Calculated properties

formula  method  distance to the nearest Ru atom (at its lowest site) [Å]  height above the clean surface's outermost atom (at its lowest site) [Å]  Bader charge (at its lowest site) [e]  magnitude of its Hirshfeld spin moment (at its lowest site) [μB]
isolated Au adatom on Ru(101̄0)  DFT (PBEsol)  2.69  1.64  -0.29  0.00